Computed values

With HSE06, we obtain for the (001) surface of wolframite-type GaTaO4 (space group P2/c) (5.0 Å film) an electron affinity (EA) of 3.5 eV.
With SOGGA, we obtain for a Si substitutional on As in tetragonal YFe4As2 (space group P4_2/mnm) (1 of 8 replaced) (remark: doubtful) a cell spin magnetic moment of 34.88 μ_B.
Calculations on Ca2Mg2Ag5Au3In4 (space group Cm) with PET-OMat-S (machine-learned potential) yield a mean atomic volume of 21 Å^3/atom.
Calculations on Ba2Cu2BiS5 (space group C2/m) with PET-MAD-S 1.6 (machine-learned potential) (remark: without LO-TO splitting) yield a maximum zone-center phonon frequency (no LO-TO splitting) of 333 cm⁻¹.